| formula | system | method | remark | result |
|---|---|---|---|---|
| Al(CH3)3(a) → Al(CH3)2(a) + CH3(a) on bromine-precovered molybdenum (321) at 6.3 Br nm⁻² | supercell area of 1.11 nm² | rev-vdW-DF2 | this method missed its lab check on clean surfaces' barriers | transition-state energy referenced to the vapor-phase reactant -0.54 eV |
| reaction PtCl2(CO)2* → PtCl2(CO)* + CO* on Si-terminated PtSi(011) (axes b < a < c) precovered with 15.8 Si per nm² | supercell area of 1.58 nm² | RPBE//rev-vdW-DF2 | the search may have missed a lower arrangement of the layer; only an estimate, as no saddle converged | transition-state energy referenced to the vapor-phase reactant 0.33 eV |
| I loss from adsorbed AlI3 to give AlI2* and I* on Al/Sc-terminated Al3Sc(111) with 16.4 atoms/nm² of predeposited Al | supercell area of 1.16 nm² | rev-vdW-DF2 | this method missed its lab check on clean surfaces' barriers; the surface itself rearranges; counts from the reactant's rearranged layer | transition-state energy referenced to the vapor-phase reactant -2.32 eV; change in transition-state energy from the clean surface, with both energies relative to the gas 0.02 eV |
| hydrogen loss from adsorbed CH3OH (CH3OH* → CH3O* + H*) on the Ru(0001) slab carrying 1.9 preadsorbed C5H4Me groups per nm² | supercell area of 1.59 nm² | RPBE//rev-vdW-DF2 | any barrier to entering the layer is left out | transition-state energy referenced to the vapor-phase reactant 0.74 eV |
| SiH2I2* → SiH2I* + I* on Ni/Si-terminated NiSi(111) with 5.2 I/nm² preadsorbed | supercell area of 1.16 nm² | rev-vdW-DF2 | this method missed its lab check on clean surfaces' barriers; the surface itself rearranges | transition-state energy referenced to the vapor-phase reactant 1.07 eV |
| reaction AlH(CH3)2* → AlH(CH3)* + CH3* on Al-terminated θ-CuAl2(001) precovered with 3.8 (Cp) per nm² | supercell area of 1.83 nm² | r2SCAN+rVV10//rev-vdW-DF2 | the same calculation in rev-vdW-DF2 missed its lab check on clean surfaces' barriers; the barrier may be far too high, as the path may not begin at the reactant's lowest pose; the saddle has no imaginary mode on a rigid slab; the surface itself rearranges; the layer rearranges into a higher form than its reference, and a lower one may exist; the search may have missed a lower arrangement of the layer | transition-state energy referenced to the vapor-phase reactant 0.38 eV |
| reaction Si3H8* → SiH3SiH2* + SiH3* on Si-terminated CoSi2(111) precovered with 3.4 acac per nm² | 1.49 nm² cell, acac: acetylacetonate | RPBE//rev-vdW-DF2 | the layer has a lower arrangement that the search missed; the barrier may be too low, as DFT didn't follow the whole path | transition-state energy referenced to the vapor-phase reactant 2.39 eV |
| reaction Ir(MeCp)(chd)* → Ir(cyclo[CH2CHCHCHCHCH])(MeCp)* + H* on Ir(111) precovered with 5.6 CO per nm² | 1.61 nm² cell, chd: 1,3-cyclohexadiene | optB88-vdW//rev-vdW-DF2 | the same calculation in rev-vdW-DF2 missed its lab check on clean surfaces' barriers; any barrier to entering the layer is left out | transition-state energy referenced to the vapor-phase reactant -1.08 eV |
| elementary step Co(CO)3(NO)* → Co(CO)2(NO)* + CO* on CoSi(100) (Co/Si termination) precovered with 6.8 Cl per nm² | supercell area of 1.17 nm² | optB88-vdW//rev-vdW-DF2 | the same calculation in rev-vdW-DF2 missed its lab check on clean surfaces' barriers; the surface itself rearranges; the layer rearranges into a higher form than its reference, and a lower one may exist | transition-state energy referenced to the vapor-phase reactant -0.28 eV |
| SiI3CH3_ads → CH3_ads + SiI3_ads on ScSi(010) (Sc/Si-term., c < a < b) | - | RPBE//rev-vdW-DF2 | it probably has a faster way to split; only an estimate, as no saddle converged; a reactant or product has no intact minimum | transition-state energy referenced to the vapor-phase reactant -0.31 eV |
| surface reaction SiH2I2_ad → SiHI2_ad + H_ad on Si-terminated TaSi2(10-12) in the presence of 9.2 coadsorbed Cl per nm² | supercell area of 1.53 nm² | rev-vdW-DF2 | this method missed its lab check on clean surfaces' barriers; the layer has a lower arrangement that the search missed; the surface itself rearranges; counts from the reactant's rearranged layer; the top may be too high, as its layer is in a higher form than the reactant's; may include a further rebuilding of the surface; the layer is metastable | transition-state energy referenced to the vapor-phase reactant 1.61 eV |
| reaction AlH(CH3)2* → AlH(CH3)* + CH3* on Al/Co-terminated CoAl(110) precovered with 6.6 CH3 per nm² | supercell area of 0.91 nm² | rev-vdW-DF2 | this method missed its lab check on clean surfaces' barriers; the saddle has no imaginary mode on a rigid slab; the layer rearranges into a higher form than its reference, and a lower one may exist | transition-state energy referenced to the vapor-phase reactant -0.59 eV |
| SiH3N(CH3)2(a) → SiH2N(CH3)2(a) + H(a) on Si-terminated t-MoSi2(112) predosed to a coverage of 14.5 F atoms/nm² | supercell area of 1.24 nm² | rev-vdW-DF2 | this method missed its lab check on clean surfaces' barriers; the layer has a lower arrangement that the search missed; the barrier may be too high, as the path starts above the reactants' lowest state; the surface itself rearranges; the layer rearranges into a higher form than its reference, and a lower one may exist; may include a further rebuilding of the surface | transition-state energy referenced to the vapor-phase reactant 0.55 eV; change in transition-state energy from the clean surface, with both energies relative to the gas 1.43 eV |
| reaction N2H4* → 2 NH2* on Rh(111) precovered with 1.3 hfac per nm² | 1.57 nm² cell, hfac: hexafluoroacetylacetonate | RPBE//rev-vdW-DF2 | any barrier to entering the layer is left out | transition-state energy referenced to the vapor-phase reactant -0.50 eV |
| the reaction SiH3N(CH3)2* → N(CH3)2* + SiH3* on Si-terminated NiSi2(111) precovered with 5.2 CH2CHCH2 per nm² | 1.15 nm² cell | RPBE//rev-vdW-DF2 | the layer has a lower arrangement that the search missed; the barrier may be too high, as the path starts above the reactants' lowest state; the surface itself rearranges; the search may have missed a lower arrangement of the layer; the path may rise further; only an estimate, as no saddle converged | transition-state energy referenced to the vapor-phase reactant 3.79 eV |
| surface reaction Si3H8_ad → SiH3SiHSiH3_ad + H_ad on Si-terminated Mo3Si(110) in the presence of 5.9 coadsorbed I per nm² | supercell area of 1.35 nm² | RPBE//rev-vdW-DF2 | the layer rearranges into a higher form than its reference, and a lower one may exist | transition-state energy referenced to the vapor-phase reactant 2.35 eV |